antiperovskite InTi3C (Pm-3m, cubic), at the r2SCAN equilibrium geometry | LAK + Boltzmann transport with a constant mean free path (remark: not checked against measurements) | transverse orbital magnetoresistance Δρ/ρ at Bλ = 100 T nm (averaged over three axes) 0.21 % | transverse orbital magnetoresistance Δρ/ρ at Bλ = 1000 T nm (averaged over three axes) 15 % | orbital contribution to the longitudinal magnetoresistance at Bλ = 100 T nm, averaged over x, y and z 0.020 % | orbital contribution to the longitudinal magnetoresistance at Bλ = 1000 T nm, averaged over x, y and z 0.84 %